HISS predicts that the (110) surface of NbFe2In (Fm-3m) (6.4 Å film) (remark: doubtful: this k-mesh is coarse for a metal) has an E_vac − EF of 4.75 eV.

HSE12s gives a (0 0 1) slab of CaCuO2 (Cmcm) (film 7.7 angstroms in thickness) (remark: doubtful: this k-mesh is coarse for a metal) an EA of 3.69 eV.

PBEsol gives B3IrNb (Cmcm) a cell volume per atom of 9.5 Å3/atom.

r²SCAN+rVV10 gives a (0 0 1) slab of Au2LaNi (Cmcm) (film 11.2 angstroms in thickness) a DOS within ~0.2 eV of EF of 0.422 states/eV per atom.

PBEsol+DMFT predicts that a (1 0 0) slab of GeMoSi (P4/nmm) (film 3.4 angstroms in thickness) has a highest long-lived on-site d-electron moment in the paramagnetic (PM) phase of 0.125 Bohr magnetons and a highest instantaneous on-site magnetic moment of the d electrons of 1.797 Bohr magnetons.

r²SCAN+rVV10+SOC gives Br on the Te site (BrTe) in CoTe (P4/nmm) (on 1 of 16 sublattice sites) a DOS within ~0.4 eV of EF of 0.854 states/eV per atom.

r2SCAN predicts that a (1 0 0) slab of InPt4 (I4/m) (film 9.4 angstroms in thickness) has an E_vac − EF of 5.01 eV.

r²SCAN+rVV10 gives PtSSeTe2Ti (P1) a DOS within ~0.4 eV of EF of 0.231 states/eV per atom and an energy of mixing ΔE_mix (reference states: TiPtSe2Te2 and TiPtS2Te2, both in space group Cm) of -0.163 meV atom⁻¹.

SCAN gives Au on the Pt site (AuPt) in Al5Pt (I4/mcm) (on 1 of 4 sublattice sites) (remark: doubtful: it includes the strain energy of another functional's geometry) a substitution energy of 2.00 eV.

r2SCAN gives a neutral Pd vacancy (VPd) (site 2 of 5) in AgPd14Sc (P4/mmm) (supercell size: 32 atoms) an average outward displacement of the defect's nearest neighbors of -0.033 angstrom and a largest host-atom relaxation distance of 0.051 angstrom.

BLYP gives a (1 0 0) slab of IrSi3Y (I4mm) (film 8.3 angstroms in thickness) an E_vac − EF of 3.90 eV.

mBEEF gives CN4Nb3Ta2 (P-6m2) a DOS within ~0.4 eV of EF of 0.298 states/eV per atom.

AM05 predicts that Nb on the vanadium site (Nb(V)) in O5VY2 (C2/c) (on 1 of 4 sublattice sites) (remark: doubtful: it includes the strain energy of another functional's geometry) has a substitution energy of 0.37 eV.

r²SCAN+rVV10 gives Co2Cu3Pt2 (R3m) a DOS within ~0.4 eV of EF of 0.642 states/eV per atom, a spin polarization near EF of -49.17 % and a largest single-site spin moment (m_max) of 2.087 Bohr magnetons.

HISS+SOC gives a (1 0 0) slab of Al2As6Ga3In (C2) (film 18.2 angstroms in thickness) a calculated electronic band gap of 1.71 eV.

LDA predicts that substitutional Se (SeAt) in a sheet of At (on 1 of 32 sublattice sites) has an ionisation energy of 6.07 eV.

optPBE-vdW predicts that a (11-20) slab of B2Ga2InSb5 (R3m) (film 4.1 angstroms in thickness) has an EA of 4.09 eV.

r2SCAN gives Al on the Mn site (AlMn) in pyrolusite (MnO2) (on 1 of 8 sublattice sites) a DOS within ~0.4 eV of EF of 0.294 states/eV per atom, a spin polarization near EF of 14.91 %, a total spin moment ms of the cell of 2.627 Bohr magnetons and a largest single-site spin moment (m_max) of 2.365 Bohr magnetons.

HISS gives the (10-10) surface of NbCoP (P-62m) (10.4 Å film) (remark: doubtful: it includes the strain energy of another functional's geometry) a γ_surf of 3.02 J/m2.

HSE06 predicts that Sc6Se5 (C2/m) has a calculated electronic band gap of 0.00 eV.

AM05 gives C on the N site (CN) in BeCa2N2 (I4/mmm) (on 1 of 10 sublattice sites) (remark: doubtful: the moment doesn't fit the electron count, so bands are partly filled on this k-mesh) a total spin moment ms of the cell of 0.556 Bohr magnetons and a largest single-site spin moment (m_max) of 0.148 Bohr magnetons.

HSE06 predicts that a neutral Cd interstitial (Cd(i)) in ordered Mg0.125Cd0.125Zn0.75O (Pm) (supercell size: 32 atoms) has a calculated maximum gap around the Fermi energy of 1.247 eV and a calculated HOMO-LUMO gap of 0.786 eV.

r2SCAN predicts that a (1 1 1) slab of L12 Ni3Pt (Pm-3m) (film 8.3 angstroms in thickness) has a calculated electronic band gap of 0.00 eV.

HISS predicts that a (100)-oriented slab of BaNiO2 (thickness t ≈ 14 Å) has a calculated lowest direct bandgap of 2.118 eV.